r²SCAN run on Ga11AgBa (C2/m, monoclinic) finished: mean Bader charge (Ba) = 1.22 e, mean Bader charge (Ag) = -0.38 e, mean Bader charge (Ga) = -0.08 e
r²SCAN run on Ir2Mn (Cm, monoclinic) finished: mean Bader charge (Mn) = 0.85 e, mean Bader charge (Ir) = -0.42 e
r²SCAN run on InRh2La2 (P4/mbm, tetragonal) finished: mean Bader charge (La) = 1.35 e, mean Bader charge (Rh) = -1.20 e, mean Bader charge (In) = -0.31 e
r²SCAN run on W2Hg2O7 (P2/c, monoclinic) finished: mean Bader charge (Hg) = 0.67 e, mean Bader charge (W) = 3.11 e, mean Bader charge (O) = -1.08 e
r²SCAN run on Rh2Y3 (R-3, rhombohedral) finished: mean Bader charge (Y) = 1.46 e, mean Bader charge (Rh) = -2.19 e
r²SCAN run on magnesium hexafluorosilicate (P-31c, trigonal) finished: mean Bader charge (Mg) = 1.82 e, mean Bader charge (Si) = 3.43 e, mean Bader charge (F) = -0.87 e
r²SCAN run on Zn2Pd3Si (Cmmm, orthorhombic) finished: mean Bader charge (Pd) = -0.55 e, mean Bader charge (Zn) = 0.48 e, mean Bader charge (Si) = 0.69 e
r²SCAN+rVV10 run on MoNbTa2S8 (Pmm2, orthorhombic) finished: mean Bader charge (Ta) = 1.89 e, mean Bader charge (Nb) = 1.70 e, mean Bader charge (Mo) = 1.31 e, mean Bader charge (S) = -0.85 e